Computed values

AlVO4 (C2/m), window: 80 245 by HSE06 hybrid DFT => strongest IR peak position (80–245 cm⁻¹, HSE06) 222 cm-1, HSE06 band strength of the strongest infrared absorption between 80 and 245 cm⁻¹ 802 km/mol per formula unit, HSE06 summed intensity of all IR-active modes within 80–245 cm⁻¹ per unit volume 12.63 km/mol per Å³, HSE06 intensity of the strongest IR-active mode in the 80–245 cm⁻¹ region, normalized to the summed IR intensity of the entire spectrum 10 %, highest zone-centre vibrational wavenumber from HSE06, excluding the LO shift 1023 cm-1